DFT results

monoclinic ZrO2 (space group P21/c), interstitial C, charge +1, spin 1/2, about C1 symmetry, nucleus: O with 4 Zr at 2.10 to 2.26 Å, 2.57 Å from the atom with the most spin / DD-PBE0 on HSE06 geometries (remark: this charge is never the stable one) / isotropic hyperfine interaction with the oxygen-17 nucleus: -15.6 MHz / A_dip(¹⁷O) (A∥ = A_iso + 2A_dip): -2.76 MHz / nuclear quadrupole coupling constant of ¹⁷O: -0.95 MHz / atomic spin population (Voronoi partitioning): 0.019 electrons
Co segregated to the coincidence interface between Cu(111) and Ti(0001), Γ = 1/0.66 atoms/nm², 4:3 interface supercell, twisted by 30°, Ti lattice strained -0.6% and -0.6% / PBEsol (remark: the same calculation in r2SCAN missed its lab check; an idealized interface, with no sites tried inside the Ti; the conductor would break within itself first) / Rice-Wang change in work of separation per solute atom, solute on the Cu fracture surface (negative if embrittling): 0.63 eV